Calculated properties

Ba2AlNbO6 (Fm-3m, #225) was studied in SevenNet-l3i5 (machine-learned potential), where its volume per atom equals 13.2 Å³/atom.

Within HSE06, Ga4N2PSb (Amm2, #38) is found to have a calculated energy band gap of 0.00 eV.

BaV3O8 (C2/m, #12) (under biaxial strain of +2% in the (001) plane) was studied in LDA, where its spin polarization near the Fermi level equals 74.48 % and its highest spin magnetic moment among all atomic sites equals 0.795 Bohr magnetons.

Within r²SCAN, CuNi2AuIn2 (Cmmm, #65) is found to have a mean density of states in a window of roughly ±0.2 eV centred on E_F of 0.475 states/eV per atom.

Within PBEsol, Mn4Bi3 (C2/m, #12) is found to have a formation energy from the elements of 0.33 eV atom⁻¹.

Within rSCAN, Fr3KBr4 (Cmmm, #65) (uniaxial [010] strain of +3%, laterally clamped) (remark: doubtful) is found to have an orientationally averaged effective hole mass (harmonic average) of 1.480 m_e.

Within r²SCANh, Y3ScGa4O12 (Pm, #6) (same cell size and shape as Y3ScAl4O12) is found to have a calculated energy band gap of 6.59 eV.

Within r²SCAN, A15 Mo3Ge (Pm-3n) (at 6 GPa) (remark: doubtful) is found to have a mean density of states in a window of roughly ±0.2 eV centred on E_F of 0.487 states/eV per atom.

V3Re3Sb2 (R32, #155) was studied in MGGAC, where its mean density of states in a window of roughly ±0.2 eV centred on E_F equals 0.678 states/eV per atom.

Within OFR2, Ge2Bi2S2Te3 (R3m, #160) is found to have a calculated energy band gap of 0.55 eV.

Within r²SCAN, HfIrSn (Pnma, #62) is found to have a mean density of states in a window of roughly ±0.4 eV centred on E_F of 0.440 states/eV per atom and an E − E(P-62m) of 185.9 meV atom⁻¹.

Within PBEsol, La4OsRhFe2Si8 (Cm, #8) (under biaxial strain of +1.5% in the (001) plane, other dimensions fixed) is found to have a calculated energy band gap of 0.00 eV.